Simulation summary

| Compound | Case | Method | Bader partial charge of manganese [e] | Hirshfeld spin moment of Mn [μ_B] | N↑ − N↓ [μ_B] | Minimum Mn–B distance [angstrom] | Minimum Mn–N distance [angstrom] |
|---|---|---|---|---|---|---|---|
| one Mn atom on a free-standing h-BN monolayer with a four-atom vacancy (one B atom plus its three nearest neighbors removed) | in its adsorbed configuration | r²SCAN+rVV10 | 0.62 | 3.28 | 3 | 1.99 | 2.28 |